First-principles data

formula, space group, case, functional, result
PtAg3, Pm-3m, +1% biaxial strain in the (111) plane, HSE06, lowest optical phonon at the zone centre (negative if imaginary) 106.7 cm⁻¹
TiNbGe, #139, -, GGA-PBEsol, lowest optical phonon at the zone centre (negative if imaginary) 114.0 cm⁻¹
GaAl3P3As, #25, -, r²SCAN, lowest optical phonon at the zone centre (negative if imaginary) 90.94 cm⁻¹; mean electronic relative permittivity 8.044; long-wavelength refractive index (mean over directions) 2.836
Na2CuAs, #63, -, GGA-PBEsol, lowest optical phonon at the zone centre (negative if imaginary) 92.98 cm⁻¹
Ti4GaGeN2, #187, -, PET-OMat-S (machine-learned potential), lowest optical phonon at the zone centre (negative if imaginary) 95.97 cm⁻¹
InAl3As4, #156, -, GGA-PBEsol, lowest optical phonon at the zone centre (negative if imaginary) 42.14 cm⁻¹
La2Sc3P4As, #44, +2.4% biaxial strain in the (010) plane, GGA-PBEsol, lowest optical phonon at the zone centre (negative if imaginary) 63.48 cm⁻¹
Pd3Ga, #221, -, r²SCAN, lowest optical phonon at the zone centre (negative if imaginary) 107.2 cm⁻¹
SnPbInI7, #8, -, PET-OMAD-S (machine-learned potential), lowest optical phonon at the zone centre (negative if imaginary) 13.97 cm⁻¹
GeSi5, #119, at 1 GPa, GGA-PBEsol, lowest optical phonon at the zone centre (negative if imaginary) 105.5 cm⁻¹; mean lattice thermal conductivity at 300 K 54.49 W/(m K); lattice thermal conductivity across the c axis at 300 K 58.78 W/(m K); mean lattice thermal conductivity at 300 K with a single isotope of each element 59.50 W/(m K)
TaNi4, #87, -, MACE-MPA-0 (machine-learned potential), lowest optical phonon at the zone centre (negative if imaginary) 131.6 cm⁻¹
NaAg3HfS4, #215, +2.25% shear strain between [001] and [110], r²SCAN, lowest optical phonon at the zone centre (negative if imaginary) 35.09 cm⁻¹; mean electronic relative permittivity 4.637; long-wavelength refractive index (mean over directions) 2.153